DFT results

r²SCAN predicts that the Mössbauer hyperfine parameters of 193Ir in In5 Ir1 Pr1 (P4/mmm, No. 123) has a quadrupole splitting ΔEQ of Ir of 0.38 mm/s, an iridium electric field gradient (Vzz) of 2.50 ×10²¹ V/m² and an Ir quadrupolar asymmetry parameter ηQ of 0.00.